Simulation summary

r²SCAN+rVV10 and r²SCAN gives beta-silver monoiodide (No. 186) a Raman shift of the strongest line of 111 1/cm, a percent area of the most intense Raman band of 45, a scattering efficiency of the strongest Raman line of 520 ×10⁻⁹ per cm per sr, a Raman efficiency summed over all modes of 1200 ×10⁻⁹ per cm per sr and a Tr(ε∞)/3 of 4.67. In the lab, it shows an electronic permittivity of 4.2 (β (wurtzite)).
r²SCAN+U predicts that indium tungsten oxide (InWO₄) (No. 65) (for T = 300 K) has a phonon frequency at 50% of cumulative κ_lat (grain size 100 nm) of 116 1/cm and a phonon frequency at 90% of cumulative κ_lat (grain size 100 nm) of 257 1/cm.